Computed values

crystal  symmetry  method  ρ [g/cm^3]  energy relative to competing phases [meV atom⁻¹]  cohesive energy E<sub>c</sub> [eV per atom]
Cd4Ta2O9  P-3c1  DFT (r2SCAN)  8.13  8  5.21